Calculated properties

neptunium hafnium carbide NpHfC₂ (R3̄m), (101̄4) face by RPBE -> RPBE E_ads(N₂, molecular) -0.15 eV
Ca₂Ir₂Al intermetallic (C2/c), (111̄) face by RPBE -> RPBE E_ads(N₂, molecular) -0.81 eV
La₂SnBi intermetallic (Cmcm), (111) face by RPBE -> RPBE E_ads(N₂, molecular) -0.48 eV
Li₇MgBi intermetallic (P3m1), (0001) face by RPBE -> RPBE E_ads(N₂, molecular) -0.52 eV